Simulation summary

Pb$_{3}$O$_{5}$ in Cmce | r2SCAN shifted to the HSE06 gap | refractive index at long wavelengths: 2.47 | electronic permittivity: 6.08 | refractive index at 589 nm: 2.82 | birefringence at long wavelengths: 0.011 | birefringence at 589 nm: 0.092 | onset of direct absorption at 1 per μm: 2.21 eV
TaLi$_{3}$O$_{4}$ in C2/m | r2SCAN shifted to the HSE06 gap | refractive index at long wavelengths: 1.94 | electronic permittivity: 3.76 | refractive index at 589 nm: 1.98 | birefringence at long wavelengths: 0.199 | birefringence at 589 nm: 0.216 | Abbe number: 36
CrBeCe$_{3}$S$_{7}$ in P6$_{3}$ | r2SCAN shifted to the HSE06 gap | refractive index at long wavelengths: 2.49 | electronic permittivity: 6.20 | refractive index at 589 nm: 3.00 | birefringence at long wavelengths: 0.032 | birefringence at 589 nm: 0.306 | onset of direct absorption at 1 per μm: 2.12 eV
Bi2MgSnO6 in R3, no. 146 | r2SCAN shifted to the HSE06 gap + spin-orbit coupling | refractive index at long wavelengths: 2.27 | electronic permittivity: 5.17 | refractive index at 589 nm: 2.37 | birefringence at long wavelengths: 0.057 | birefringence at 589 nm: 0.077 | Abbe number: 17